Task: estimate the EAM (force field) result for Ta7W (R-3m) (remark: without LO-TO splitting).
Answer: highest phonon wavenumber at q = 0 (without LO–TO splitting) 153 cm^-1

Task: estimate the MACE-MPA-0 (machine-learned potential) result for La2CdZnAs2O2 (P-4m2) (remark: without LO-TO splitting).
Answer: highest phonon wavenumber at q = 0 (without LO–TO splitting) 399 cm^-1

Task: estimate the PET-MAD-S 1.6 (machine-learned potential) result for InAlWO6 (P-31c) (remark: without LO-TO splitting).
Answer: highest phonon wavenumber at q = 0 (without LO–TO splitting) 820 cm^-1

Q: What does PET-OMat-S (machine-learned potential) give for TiNb3Co7Ni (R3m) (remark: without LO-TO splitting)?
A: The highest phonon wavenumber at q = 0 (without LO–TO splitting) is 365 cm^-1.

Task: estimate the EAM (force field) result for Ni10CuPd (P-6m2) (remark: without LO-TO splitting).
Answer: highest phonon wavenumber at q = 0 (without LO–TO splitting) 300 cm^-1

Q: What does PET-OMat-S (machine-learned potential) give for TiTaIrRu5 (Pmm2) (remark: without LO-TO splitting)?
A: The highest phonon wavenumber at q = 0 (without LO–TO splitting) is 217 cm^-1.

Q: What does PET-OMat-S+D3(BJ) (machine-learned potential) give for C8H6N2S6 (P21/c) (at 1.5 GPa) (remark: without LO-TO splitting)?
A: The highest phonon wavenumber at q = 0 (without LO–TO splitting) is 3107 cm^-1.

Task: estimate the DFT-PBEsol result for RbKGeF6 (P312) (remark: without LO-TO splitting).
Answer: highest phonon wavenumber at q = 0 (without LO–TO splitting) 573 cm^-1

Task: estimate the PET-OMAD-S (machine-learned potential) result for gallium orthovanadate (GaVO4) (Pnc2) (remark: without LO-TO splitting).
Answer: highest phonon wavenumber at q = 0 (without LO–TO splitting) 849 cm^-1

Task: estimate the DFT-PBEsol result for LiAg3HfTe4 (P-43m) (remark: without LO-TO splitting).
Answer: highest phonon wavenumber at q = 0 (without LO–TO splitting) 254 cm^-1

Task: estimate the PET-OMat-S (machine-learned potential) result for Pd2PtFe5 (Cmmm) (remark: without LO-TO splitting).
Answer: highest phonon wavenumber at q = 0 (without LO–TO splitting) 246 cm^-1

Task: estimate the r2SCAN+D3(BJ) result for C12H4F4Cl2O2 (P-1) (at 3 GPa) (remark: without LO-TO splitting).
Answer: highest phonon wavenumber at q = 0 (without LO–TO splitting) 3239 cm^-1

Q: What does DFT-r2SCAN give for MnCo (Pm-3m) (remark: without LO-TO splitting)?
A: The highest phonon wavenumber at q = 0 (without LO–TO splitting) is 275 cm^-1.

Task: estimate the DFT (LDA) result for CaAgPb2 (P4/nmm) (remark: without LO-TO splitting).
Answer: highest phonon wavenumber at q = 0 (without LO–TO splitting) 184 cm^-1

Q: What does MACE-MPA-0 (machine-learned potential) give for Hf5In11 (P4mm) (remark: without LO-TO splitting)?
A: The highest phonon wavenumber at q = 0 (without LO–TO splitting) is 153 cm^-1.

Task: estimate the MACE-MPA-0 (machine-learned potential) result for CuInSb (I4mm) (remark: without LO-TO splitting).
Answer: highest phonon wavenumber at q = 0 (without LO–TO splitting) 107 cm^-1